{"compound": "AlCe3N", "space_group": "Pm-3m", "method": "DFT (r2SCAN)", "density of states within about 0.2 eV of the Fermi level [states/eV per atom]": 1.092, "spin polarisation near the Fermi level [%]": 53.57, "largest spin moment on one atom [μB]": 0.798}
{"compound": "Zn2PdRu", "space_group": "Fm-3m", "method": "DFT (r2SCAN)", "density of states within about 0.2 eV of the Fermi level [states/eV per atom]": 0.671, "mean Fermi velocity [10⁵ m/s]": 4.971, "Drude plasma energy (mean over directions) [eV]": 6.250, "resistivity times mean free path, ρλ (mean over directions) [10⁻¹⁶ Ω m²]": 7.489}